First-principles data

Ni5PdTe12 [C2/m] | r2SCAN+rVV10 | Vzz(Pd) 1.97 ×10²¹ V/m² | EFG asymmetry (Pd) 0.10 | unsigned quadrupole coupling constant (QCC) of Pd 31.4 MHz | frequency of the uppermost Pd NQR line 9.39 MHz
C4H6N4O [P2_1/c] | r2SCAN+rVV10 shifted to the HSE06 gap | n(0) 1.74 | ε∞ 3.03 | n at 589 nm 1.78 | birefringence in the long-wavelength limit 0.193 | optical birefringence at 589 nm 0.211 | Abbe coefficient 28
OsBr6Cl2 [P2_1/c] | r2SCAN+rVV10 | hull distance 27 meV per atom | crystal binding energy relative to isolated atoms 2.47 eV atom⁻¹ | crystallographic density Dx 4.77 g/cc | ΔEf with SOC -0.240 eV atom⁻¹
Li3CmBi2 [P-3m1] | r²SCAN | size of the spin moment μS per curium atom with spin-orbit interaction included 6.78 μ_B | total spin moment M_spin with spin–orbit coupling (SOC) 6.87 μB per formula unit
V4MoAl [P4/mmm] | r²SCAN | product of resistivity and electron mean free path along the least favourable axis 34.7 ×10⁻¹⁶ Ω m²
Ag2Pt15La2 [R-3m] | r²SCAN | reflectivity for light of wavelength 450 nm 57 % | reflectivity for light of wavelength 550 nm 58 % | reflectivity for light of wavelength 633 nm 62 % | reflectivity for light of wavelength 650 nm 62 %
SnTaTi6 [Amm2] | r²SCAN | product of resistivity and electron mean free path along the least favourable axis 25.4 ×10⁻¹⁶ Ω m²
Np3LaSr2N8 [Cm] | r²SCAN | total spin moment M_spin with spin–orbit coupling (SOC) 1.75 μB per formula unit
Ni9TiHf2 [P4/mmm] | r²SCAN | wavelength of the reflectance dip 480 nm | R_min at the reflectivity dip 60 %
Bi8Zn3Ba4 [P-4m2] | r2SCAN+rVV10 | cell volume per atom 33 Å^3/atom
AuSe2 [P21/m] | r²SCAN | ΔHf -0.1 eV atom⁻¹
SnZnP2O7 [P-1], 119Sn Mössbauer spectrum | r²SCAN | Sn isomer shift δ (vs. CaSnO3 or SnO2) 3.38 mm/s | nuclear quadrupole splitting of Sn 1.81 mm/s | Vzz(Sn) -20.4 ×10²¹ V/m² | EFG asymmetry (Sn) 0.66
C8H10FNO4 [C2] | r2SCAN+rVV10 | hull distance 206 meV per atom | crystal binding energy relative to isolated atoms 4.78 eV atom⁻¹ | crystallographic density Dx 1.66 g/cc
Sn5In6Sr [Immm] | r²SCAN | width of the hyperbolic frequency range 0.00 eV | average interband contribution to Im(ε) in the 800–2500 nm range 82
PuCoBaO5 [C2/c] | r2SCAN+U | effective valence band density of states (300 K) 5.2e+20 cm^-3 | splitting between the top valence band and the next same-spin band 0.00 eV | energy separation between the spin-up and spin-down valence-band maxima 0.26 eV
Sr3Ir2Ga4 [C2/m] | r²SCAN | number of electrons in occupied 5d states per Ir atom 8.3 | DOS-weighted average of E − EF over occupied Ir 5d states -2.31 eV | number of electrons in occupied 4s states per Ga atom 1.4 | DOS-weighted average of E − EF over occupied Ga 4s states -6.23 eV | number of electrons in occupied 4p states per Ga atom 2.4 | DOS-weighted average of E − EF over occupied Ga 4p states -2.18 eV
C6H9ClN2O6P2 [P-1] | r2SCAN+rVV10 | ΔHf -0.8 eV atom⁻¹
Pd(NO3)2 [P21/c] | r2SCAN+rVV10 shifted to the HSE06 gap | n(0) 1.93 | ε∞ 3.71 | n at 589 nm 1.99 | birefringence in the long-wavelength limit 0.130 | optical birefringence at 589 nm 0.148 | Abbe coefficient 19
GdYbP2O8 [I-4m2] | r²SCAN | net spin moment 0.0 μB per atom
GaAuCa4 [C2/c] | r²SCAN | bare plasma frequency ωpl 2.90 eV | root mean square (RMS) electron velocity on the Fermi surface 3.65 ×10⁵ m/s | ρλ 24.0 ×10⁻¹⁶ Ω m² | minimum plasma frequency 2.31 eV | maximum plasma frequency 3.64 eV | ρλ product along the best axis 17.3 ×10⁻¹⁶ Ω m²
AlGa3PdNi3 [R3] | r²SCAN | ΔHf -0.5 eV atom⁻¹
Mg3Ni2RhIn3 [P-62m] | r²SCAN | CIE L* 76 | CIE 1976 a* coordinate 4 | CIELAB yellow-blue coordinate b* 1 | metric chroma C*ab 4
IrRh2K3Se6 [C2/m] | r2SCAN shifted to the HSE06 gap | refractive index along c* at a wavelength of 589 nm 3.14 | refractive index along the b axis at 589 nm 4.24 | index of refraction along a at a wavelength of 589 nm 4.27
Ti2SrBaOSe2F2 [I4mm] | r²SCAN | number of electrons in occupied 5p states per Ba atom 5.9 | DOS-weighted average of E − EF over occupied Ba 5p states -14.77 eV | number of electrons in occupied 3d states per Ti atom 2.7 | DOS-weighted average of E − EF over occupied Ti 3d states -2.24 eV | number of electrons in occupied 2p states per O atom 5.0 | DOS-weighted average of E − EF over occupied O 2p states -6.47 eV